r²SCAN run on Heusler Co₂MnGa finished: calculated density = 8.81 g/cm³, signed distance to the hull of all other phases (positive above) = -1 meV per atom, cohesive energy = 4.09 eV/atom, total density of states (TDOS) at EF = 0.59 per eV per atom
r2SCAN+rVV10 run on chalcopyrite CuBSe₂ in I4̄2d, #122, (110) face finished: electron affinity χ from a semilocal functional = 3.25 eV, IE (semilocal DFT) = 4.90 eV
r²SCAN run on Sc2SiAs in Cmcm finished: calculated density = 4.12 g/cm³, signed distance to the hull of all other phases (positive above) = 31 meV per atom, cohesive energy = 5.10 eV/atom, total density of states (TDOS) at EF = 0.30 per eV per atom
r2SCAN+rVV10 run on Sc3AsTe in P21/m finished: volume = 22.5 Å3/atom
G0W0 with the Bethe-Salpeter equation (from r2SCAN) run on YAlSe₃ in P2₁/c, #14 finished: G0W0-BSE energy of the first direct exciton = 3.07 eV, theoretical binding energy of the exciton associated with the optical gap = 0.26 eV
r2SCAN+rVV10 run on BeSiSb₂ in I4̄2d, #122 finished: elongation ratio of the Wulff shape = 1, equilibrium crystal shape (ECS) flatness = 1.029, relative area of the most exposed facet family in the Wulff construction = 22 %, ⟨γ⟩_Wulff = 0.96 J m-2, formation energy of a 5 nm nanoparticle = 0.221 eV/atom, particle sphericity from the Wulff construction = 0.96
r2SCAN+rVV10 run on Nb3As5O15 in Pnc2 finished: net magnetic moment μ = 0.00 μB/atom
r²SCAN run on SrSn₂O₃ in Pnma, #62, (001) face finished: specific surface energy = 0.46 J m-2